Computed values

crystal	case	functional	remark	lower limit of log10 of the uptake-rate ratio W(110)/SiO₂ at 150 °C	lower limit of log10 of the uptake-rate ratio W(110)/SiO₂ at 250 °C	lower limit of log10 of the uptake-rate ratio W(110)/SiO₂ at 350 °C	upper limit of the common logarithm of the uptake rate on W(110) divided by that on SiO₂, 150 °C	upper limit of the common logarithm of the uptake rate on W(110) divided by that on SiO₂, 250 °C	upper limit of the common logarithm of the uptake rate on W(110) divided by that on SiO₂, 350 °C
bare tungsten(110) versus amorphous SiO₂, OH coverage 4.1 nm⁻²	initial uptake of HfCl4 after the inhibitor 3-hexyne (100 Pa; a full layer wherever it stays), 10 Pa precursor partial pressure	transition-state theory on rev-vdW-DF2//r2SCAN+rVV10 (no better than guessing on published processes)	this method missed its lab check on sticking probabilities; first steps on ideal surfaces, not a film's selectivity; one patch of a glass that a learned potential made; the limits are for a further step that takes 1 s or no time; the slab has a lower form; this approach missed its lab check on selectivity; uptake on W(110) may be too low	-29.6	-27.0	-24.8	-21.0	-17.6	-14.9